DFT results

tetragonal P42/nmc HfO₂ with Cd substituting 6.25% of the cation sites and charge-compensating vacancies on 3.12% of the O sites, unstressed, disorder represented by a single Hf₃₀Cd₂O₆₂ quasirandom cell / GGA-PBEsol (remark: the same calculation in r2SCAN+rVV10 missed its lab check; the tetragonal cell is distorted, and is tetragonal only on average) / energy relative to the polar Pca21 phase: 4.8 meV per formula unit
vacancy-compensated antipolar Pbca-ZrO₂ (6.25 cation% La, 6.25 cation% Al, 3.12% of O sites vacant), unstressed, disorder represented by a single Zr₂₈La₂Al₂O₆₂ quasirandom cell / HSE06 on r²SCAN+rVV10 geometries (remark: not checked against measurements; the polar phase is strongly distorted) / energy relative to the polar Pca21 phase: 4.5 meV per formula unit
vacancy-compensated antipolar Pbca-HfO₂ (12.5 cation% Al, 6.25 cation% Ce, 3.12% of O sites vacant), unstressed, disorder represented by a single Hf₂₆Al₄Ce₂O₆₂ quasirandom cell / LDA (remark: not checked against measurements) / energy relative to the polar Pca21 phase: -18.2 meV per formula unit
non-polar orthorhombic HfO₂ (space group Pbcn) co-doped with 12.5 cat.% Lu and 12.5 cat.% Nb, unstressed, disorder represented by a single Hf₂₄Lu₄Nb₄O₆₄ quasirandom cell / LDA (remark: not checked against measurements) / energy relative to the polar Pca21 phase: 109.1 meV per formula unit
vacancy-compensated antipolar Pbca-ZrO₂ (6.25 cation% Y, 3.12 cation% Ce, 1.56% of O sites vacant), unstressed, disorder represented by a single Zr₂₉Y₂CeO₆₃ quasirandom cell / HSE06 on r²SCAN+rVV10 geometries (remark: not checked against measurements) / energy relative to the polar Pca21 phase: -3.0 meV per formula unit
Cd-substituted m-phase HfO₂ (P21/c) with a Cd cation fraction of 9.38% and a compensating O-vacancy fraction of 4.69%, unstressed, disorder represented by a single Hf₂₉Cd₃O₆₁ quasirandom cell / HSE06 on r²SCAN+rVV10 geometries (remark: not checked against measurements) / energy relative to the polar Pca21 phase: -43.6 meV per formula unit
vacancy-compensated antipolar Pbca-HfO₂ (6.25 cation% Y, 6.25 cation% Sc, 3.12% of O sites vacant), unstressed, disorder represented by a single Hf₂₈Y₂Sc₂O₆₂ quasirandom cell / r²SCAN (remark: not checked against measurements) / energy relative to the polar Pca21 phase: -8.5 meV per formula unit
antipolar orthorhombic (Pbca) ZrO2 with Y on 6.25% of the cation sites, compensating vacancies on 1.56% of the O sites and uncompensated vacancies on 1.56% of the O sites, stress-free, one quasi-random Zr30Y2O62 cell / r²SCAN (remark: not checked against measurements) / energy relative to the polar Pca21 phase: -4.7 meV per formula unit
HfO₂ + 12.5 at.% Gd + 12.5 at.% Nb (cation basis), orthorhombic Pbca, antipolar, unstressed, disorder represented by a single Hf₂₄Gd₄Nb₄O₆₄ quasirandom cell / r²SCAN+rVV10 (remark: not checked against measurements) / energy relative to the polar Pca21 phase: -13.3 meV per formula unit
Pbca HfO₂ with 3.12% Ca cation-site substitution, 1.56% compensating O-site vacancies and 1.56% uncompensated O-site vacancies, unstressed, disorder represented by a single Hf₃₁CaO₆₂ quasirandom cell / HSE06 on r²SCAN+rVV10 geometries (remark: not checked against measurements) / energy relative to the polar Pca21 phase: -9.9 meV per formula unit
monoclinic Hf₀.₅Zr₀.₅O₂ (P21/c) alloyed with Sn at 12.5% of the metal sites, unstressed, disorder represented by a single Hf₁₄Zr₁₄Sn₄O₆₄ quasirandom cell / LDA (remark: not checked against measurements) / energy relative to the polar Pca21 phase: -32.8 meV per formula unit
Lu-substituted m-phase ZrO₂ (P21/c) with a Lu cation fraction of 6.25% and a compensating O-vacancy fraction of 1.56%, unstressed, disorder represented by a single Zr₃₀Lu₂O₆₃ quasirandom cell / GGA-PBEsol (remark: not checked against measurements) / energy relative to the polar Pca21 phase: -47.1 meV per formula unit
vacancy-compensated antipolar Pbca-ZrO₂ (6.25 cation% Al, 3.12 cation% Ge, 1.56% of O sites vacant), unstressed, disorder represented by a single Zr₂₉Al₂GeO₆₃ quasirandom cell / GGA-PBEsol (remark: not checked against measurements; the polar phase is strongly distorted) / energy relative to the polar Pca21 phase: 19.7 meV per formula unit
vacancy-compensated antipolar Pbca-Hf₀.₅Zr₀.₅O₂ (6.25 cation% Gd, 3.12 cation% Ce, 1.56% of O sites vacant), unstressed, disorder represented by a single Zr₁₅Hf₁₄Gd₂CeO₆₃ quasirandom cell / LDA (remark: not checked against measurements) / energy relative to the polar Pca21 phase: -7.7 meV per formula unit
monoclinic (P21/c) ZrO2 with Sn on 6.25% of the cation sites and uncompensated vacancies on 3.12% of the O sites, stress-free, one quasi-random Zr30Sn2O62 cell / GGA-PBEsol (remark: not checked against measurements) / energy relative to the polar Pca21 phase: -32.1 meV per formula unit
P42/nmc tetragonal HfO₂:N (9.38% of anion sites) with charge-compensating V_O (4.69% of O sites), unstrained Hf₃₂O₅₅N₆ supercell / GGA-PBEsol (remark: the same calculation in r2SCAN+rVV10 missed its lab check; the tetragonal cell has distorted in this method) / energy relative to the polar Pca21 phase: -14.6 meV per formula unit
co-substituted orthorhombic HfO₂ (space group Pbcn, No. 60) with 3.12% La occupancy of the cation sites and 1.56% F occupancy of the anion sites, unstressed, disorder represented by a single Hf₃₁LaO₆₃F quasirandom cell / r²SCAN (remark: not checked against measurements) / energy relative to the polar Pca21 phase: 17.1 meV per formula unit
co-substituted orthorhombic HfO₂ (space group Pbcn, No. 60) with 6.25% Y occupancy of the cation sites and 3.12% F occupancy of the anion sites, unstressed, disorder represented by a single Hf₃₀Y₂O₆₂F₂ quasirandom cell / r²SCAN+rVV10 (remark: not checked against measurements) / energy relative to the polar Pca21 phase: 77.9 meV per formula unit
antipolar Pbca phase of HfO₂ with 6.25% Si substitution on the cation sublattice, unstressed, disorder represented by a single Hf₃₀Si₂O₆₄ quasirandom cell / GGA-PBEsol (remark: not checked against measurements) / energy relative to the polar Pca21 phase: 14.4 meV per formula unit
tetragonal Hf₀.₅Zr₀.₅O₂ in P42/nmc with Gd at 6.25% and Si at 3.12% of the cation sites and O vacancies at 1.56% of the O sites for charge neutrality, unstressed, disorder represented by a single Zr₁₅Hf₁₄Gd₂SiO₆₃ quasirandom cell / HSE06 on r²SCAN+rVV10 geometries (remark: the same calculation in r2SCAN+rVV10 missed its lab check) / energy relative to the polar Pca21 phase: -14.4 meV per formula unit
ZrO₂ + 6.25 at.% Y + 6.25 at.% Nb (cation basis), orthorhombic Pbca, antipolar, unstressed, disorder represented by a single Zr₂₈Y₂Nb₂O₆₄ quasirandom cell / HSE06 on r²SCAN+rVV10 geometries (remark: not checked against measurements) / energy relative to the polar Pca21 phase: -5.8 meV per formula unit
tetragonal Hf₀.₅Zr₀.₅O₂ in P42/nmc with Al at 12.5% and Ge at 6.25% of the cation sites and O vacancies at 3.12% of the O sites for charge neutrality, unstressed, disorder represented by a single Hf₁₃Zr₁₃Al₄Ge₂O₆₂ quasirandom cell / LDA (remark: the same calculation in r2SCAN+rVV10 missed its lab check; the polar phase is strongly distorted; the tetragonal cell is distorted, and is tetragonal only on average) / energy relative to the polar Pca21 phase: -92.0 meV per formula unit
(Nb, N)-codoped ZrO₂ in the antipolar Pbca structure (12.5% cation and 6.25% anion substitution, respectively), unstressed, disorder represented by a single Zr₂₈Nb₄O₆₀N₄ quasirandom cell / GGA-PBEsol (remark: not checked against measurements) / energy relative to the polar Pca21 phase: -2.7 meV per formula unit
Hf₀.₅Zr₀.₅O₂ + 3.12 at.% Lu + 3.12 at.% Ta (cation basis), orthorhombic Pbca, antipolar, unstressed, disorder represented by a single Hf₁₅Zr₁₅LuTaO₆₄ quasirandom cell / GGA-PBEsol (remark: not checked against measurements) / energy relative to the polar Pca21 phase: -14.2 meV per formula unit